DFT results

Calculations on Rh_{i} diffusion in orthorhombic IrSi (iridium monosilicide) (Pnma, #62) (lattice parameters b < a < c) with r²SCAN yield a net atomic charge of Rh from Bader analysis, lowest-energy state of -0.50 e, a m_Rh, lowest-energy state of 0 μ_B, a defect relaxation volume in the ground state of 19.3 Å^3, a shortest Rh-Si distance in the lowest-energy state of 2.39 Å and a shortest Rh-Ir distance in the lowest-energy state of 2.78 Å. Calculations on Rh_i in amorphous AlN (0 charge state, average over supercells) with r²SCAN (remark: a learned potential made the glass) yield an atoms-in-molecules charge of Rh at the migration TS of -0.64 e, a M_tot at the migration TS of 1 μ_B, a dNN(Rh) at the migration transition state of 2.00 Å and a host strain energy at the saddle point of the hop of 3.54 eV.